DFT results

Calculations on SiI(CH3)2 adsorbed on Mo(110) with rev-vdW-DF2 (remark: some starts fell apart, so it may be short-lived) yield a smallest bond length between I of the adsorbate and Mo of the surface of 2.85 Å, a maximum C–Si bond distance in the adsorbate of 1.93 Å and a Si–I bond distance in the adsorbate of 2.88 Å.